Computed values

ordered Ca$_{3}$As$_{1.5}$P$_{0.5}$ (P2$_{1}$/c)
functional: r²SCAN+rVV10 shifted to the HSE06 gap
n(589 nm) at 14° from c: 3.39
refractive index at 589 nm for light polarized at 49° to a: 3.42
n (E ∥ b, λ = 589 nm): 3.51

ZnTa$_{2}$P$_{6}$O$_{21}$ (P2$_{1}$/c)
functional: r²SCAN shifted to the HSE06 gap
refractive index at 589 nm for light polarized at 6° to a: 1.70
n (E ∥ b, λ = 589 nm): 1.71
RI at 589 nm (close to the ab-plane normal): 1.74

PaIn$_{2}$Br$_{4}$Cl$_{2}$ (C2/m)
functional: r²SCAN+rVV10 shifted to the HSE06 gap
index of refraction along c at a wavelength of 589 nm: 1.99
n (E ∥ b, λ = 589 nm): 2.01
index of refraction for 589 nm light polarized perpendicular to the bc-plane: 2.03

NpNa$_{6}$O$_{6}$ (R$\bar{3}$)
functional: r²SCAN shifted to the HSE06 gap
RI at 589 nm (polarization ⊥ c): 1.75
index of refraction along c at a wavelength of 589 nm: 1.77